Computed values

When Ti3Ir2In3 (space group P-62m) is calculated with r2SCAN meta-GGA, the shear modulus is 74 GPa and the Young's modulus is 192 GPa.
We ran r2SCAN meta-GGA on O₆RuSr₂Ta (space group C2/m, monoclinic) and found that its formation energy is -2.8 eV/atom.
When NTc₂ (space group P6₃/mmc, hexagonal) is calculated with rev-vdW-DF2, the density is 10.40 g/cm³, the energy above competing phases is -39 meV/atom and the states at Fermi level is 0.49 per eV per atom.
We ran r2SCAN+rVV10 on Ca₂N₈Si₅ (space group Cc, monoclinic) and found that its magnetic moment is 0.0 μB/atom.
We ran r2SCAN meta-GGA on the (110) surface plane of BeCsGdTe₃ (space group Cmcm, orthorhombic) and found that its surface energy is 0.3 J/m2.
When Nb₂O₁₄S₃ (space group Pna2₁, orthorhombic) is calculated with r2SCAN+rVV10, the magnetic moment is 0.0 μB/atom.
We ran r2SCAN+rVV10 on the (101̄0) surface plane of Be₂Ni₃Si (space group P3̄m1, trigonal) (spin-paired calculation) and found that its work function is 4.7 eV.
We ran phonons at Γ and the response to a field (r2SCAN) on BiO₄Zr (space group P1̄, triclinic) and found that its static permittivity, as AMSET was given it is 29.4 and its polar phonon's effective energy is 61 meV.
When rhombohedral Sb2Te3 (space group R-3m) is calculated with r2SCAN with spin-orbit coupling, the band gap by r2SCAN with spin-orbit coupling is 0.05 eV.
We ran r2SCAN meta-GGA on Ba₃Nb₂O₇ (space group I4/mmm, tetragonal) and found that its shear modulus is 70 GPa and its Young's modulus is 180 GPa.
When the (201) surface plane of Ir₅Y₆ (space group C2/m, monoclinic) is calculated with r2SCAN+rVV10, the surface energy is 1.4 J/m2.
We ran r2SCAN meta-GGA on LuMg₂ (space group Fd3̄m, cubic) and found that its density is 5.01 g/cm³, its energy above competing phases is -8 meV/atom, its cohesive energy is 2.63 eV/atom and its states at Fermi level is 0.81 per eV per atom.
When CrVO4 (space group Cmcm) (temperature: 300, grain: 50) is calculated with Boltzmann equation in PET-OMat, on a structure that the potential relaxed and DFT didn't, the mean lattice thermal conductivity at 300 K by the Boltzmann equation in a learned potential is 23.12 W/(m K), the lattice thermal conductivity in its best direction at 300 K by the Boltzmann equation in a learned potential is 24.71 W/(m K), the lattice thermal conductivity in its worst direction at 300 K by the Boltzmann equation in a learned potential is 21.17 W/(m K), the ratio of the best direction's lattice thermal conductivity to the worst's at 300 K by the Boltzmann equation in a learned potential is 1.17, the mean lattice thermal conductivity with one isotope of each element at 300 K by the Boltzmann equation in a learned potential is 23.24 W/(m K) and the mean width of the phonons, as a share of their frequency, at 300 K by the Boltzmann equation in a learned potential is 0.71 %.
When BaO₆TeZr (space group P3̄1c, trigonal) is calculated with HSE06 hybrid DFT, the volume is 16 Å³/atom.
When calcium-ferrite-type CaCo₂O₄ is calculated with r2SCAN meta-GGA, the density is 5.66 g/cm³, the energy above competing phases is 34 meV/atom and the cohesive energy is 5.18 eV/atom.
We ran AMSET without the carriers' screening of phonons (r2SCAN's bands fitted to HSE06's, with spin-orbit coupling) on Cd₄Ga₂HgSe₈ (space group I4̄m2, tetragonal) (temperature: 600, bands: hse06, carriers: electrons, doping: 19) and found that its mobility of electrons at 600 K by AMSET is 119 cm²/(V s), its mobility of electrons at 600 K by AMSET along the second-best axis is 124 cm²/(V s), its share of polar phonons in the pure crystal's scattering of electrons at 600 K is 97 %, its rate at which polar phonons scatter electrons in the pure crystal at 600 K is 103.2 per ps, its mobility with 10¹⁹ electrons per cm³ at 600 K by AMSET is 98 cm²/(V s) and its conductivity with 10¹⁹ electrons per cm³ at 600 K by AMSET is 157 S/cm.
We ran HSE06 hybrid DFT on Ag₂CdS₄Si (space group I4̄2m, tetragonal) and found that its magnetic moment is 0.0 μB/atom.
We ran r2SCAN meta-GGA on La₃Si₃Zn (space group Imm2, orthorhombic) and found that its bulk modulus is 73 GPa.
When O₁₃Ti₈ (space group P1̄, triclinic) is calculated with r2SCAN+U+rVV10, the magnetic moment is 0.3 μB/atom.
We ran DFT (r2SCAN) on BaCrTeO6 (space group C2) (start: r²SCAN) and found that its band gap of the r2SCAN run from which G0W0 starts is 0.94 eV.
We ran Boltzmann equation in r2SCAN on Al₂GeSe (space group I4̄2d, tetragonal) and found that its share of the lattice thermal conductivity that is tunnelling between modes at 300 K by the Boltzmann equation in r2SCAN is 1.10 %, its ratio of the best direction's lattice thermal conductivity to the worst's at 300 K by the Boltzmann equation in r2SCAN is 1.06, its lattice thermal conductivity in its worst direction at 300 K by the Boltzmann equation in r2SCAN is 21.74 W/(m K), its mean width of the phonons, as a share of their frequency, at 300 K by the Boltzmann equation in r2SCAN is 0.75 % and its mean lattice thermal conductivity in r2SCAN at 300 K is 22.6 W/(m K).
When Ge₃P₄ (space group P4̄3m, cubic) is calculated with phonons at Γ and the response to a field (r2SCAN), the static permittivity, as AMSET was given it is 15.6 and the polar phonon's effective energy is 38 meV.
When GaO₆Y₃ (space group Cmc2₁, orthorhombic) is calculated with r2SCAN+rVV10, the shear modulus is 69 GPa and the Young's modulus is 181 GPa.
When Ru3SnC (space group Pm-3m) is calculated with r2SCAN meta-GGA, the density is 10.71 g/cm³, the cohesive energy is 5.88 eV/atom and the states at Fermi level is 0.26 per eV per atom.
When AlCOSc (space group P6₃mc, hexagonal) is calculated with strained cells' stresses (r2SCAN), the longitudinal modulus, as AMSET was given it is 356 GPa.
We ran HSE06 hybrid DFT on As₃Ge₃Rb (space group Pnma, orthorhombic) and found that its volume is 28 Å³/atom.
When Mg₃S₄Zn (space group I4̄2m, tetragonal) is calculated with r2SCAN meta-GGA, the lattice thermal conductivity along a at 300 K by the Boltzmann equation in r2SCAN is 16.63 W/(m K), the lattice thermal conductivity along b at 300 K by the Boltzmann equation in r2SCAN is 16.63 W/(m K), the lattice thermal conductivity along c at 300 K by the Boltzmann equation in r2SCAN is 15.20 W/(m K), the free path beyond which half of the heat is carried at 300 K by the Boltzmann equation in r2SCAN is 91.5 nm, the mean lattice thermal conductivity with one isotope of each element at 300 K by the Boltzmann equation in r2SCAN is 16.95 W/(m K) and the share of the heat-carrying phonons' scattering that is by four-phonon collisions at 300 K by the Boltzmann equation in r2SCAN is 8.6 %.
When Na₄S₅Zn₃ (space group C2, monoclinic) is calculated with HSE06 hybrid DFT, the calculated band gap is 3.0 eV.
We ran Meep, on r2SCAN on Sc3MgCu4 (space group P4/mmm) and found that its contrast of the mask's dense lines is 92.3 % and its mask's difference in best focus between two pitches is 11.8 nm.
We ran r2SCAN+rVV10 on CeMgNSb (space group P4/nmm, tetragonal) and found that its shear modulus is 39 GPa and its Young's modulus is 98 GPa.
When NiPdSi2 (space group Pmc21) is calculated with r2SCAN, from the Fermi surface, the mean plasma frequency is 5.11 eV.
When Zr8C3N2 (space group C2/m) is calculated with r2SCAN meta-GGA, the magnetic moment is 0.0 μB/atom.